First-principles data

4H-SiC (P63mc), Al on C's site, 4H polytype, hexagonal (h) C site, charge +4, 1 unpaired electron, Al relaxed off the site, like an interstitial beside a vacancy by r²SCAN + T-matrix (remark: not checked against measurements; the defect's scattering is probably a little low; a charged defect's resonance can depend on the cell's size; leaves out scattering by the defect's spin or reorientation; rough, as its electronic state depends on the k-points) → lowest phonon scattering resonance frequency (sharp or broad) from phase-shift analysis 5.0 THz
c-BP, Co-on-B substitution, charge +1, 1 unpaired electron by PBEsol (partly with r²SCAN force constants) + T-matrix (remark: not checked against measurements; leaves out scattering by the defect's spin or reorientation; rough, as its spin state depends on the k-points) → lowest phonon scattering resonance frequency (sharp or broad) from phase-shift analysis 3.0 THz